crystal	symmetry	case	theory	near-Fermi-level density of states (DOS, window half-width ≈ 0.4 eV) [states/eV per atom]
Ti3CN2	Immm	neutral Ti vacancy (site 1 of 2), 30-atom cell	PBEsol	0.267